Simulation summary

Crystal  Space group  System  Method  Remark  Result
SbPS4 (antimony thiophosphate)  C2221, No. 20  (110) surface, 10.9 Å film  HISS+SOC  doubtful: the cells may differ in a second way, such as a distortion that only some of them made, so their differences needn't come from the stated change  theoretical bandgap energy 3.26 eV
ClSbSe  P3m1, No. 156  nanosheet, 3 layers  TASK  doubtful  ionization potential 4.07 eV
NbW (110)  P4/nmm, No. 129  11.2 Å film  LDA  -  density of electronic states g(E) within roughly 0.2 eV on either side of the Fermi level 1.300 states/eV per atom
Ru4SiGe  Pmn21  -  r2SCAN  -  mean interatomic distance between germanium and its 10 nearest neighbouring atoms 2.614 Å
Pd8In2Bi  P4/mmm  neutral In interstitial, 33-atom cell  AM05  -  density of electronic states g(E) within roughly 0.4 eV on either side of the Fermi level 0.374 states/eV per atom
Ag6As5Ba2  I4/mmm, No. 139  -  SevenNet-l3i5 (machine-learned potential)  -  modulus of rigidity (Hill average) 15.66 GPa; VRH Young's modulus 43.20 GPa; elastic stiffness coefficient c11 87.99 GPa; elastic stiffness coefficient c12 35.73 GPa; elastic stiffness coefficient c13 52.61 GPa; elastic stiffness coefficient c33 80.10 GPa
cadmium germanium diphosphide chalcopyrite  -  Si_Cd, 1 in 10  r²SCAN+D3(BJ)  -  substitution energy 2.12 eV
CsI2Br  Pnma  (001) surface, 14.5 Å film  r2SCAN  -  electron affinity χ 4.03 eV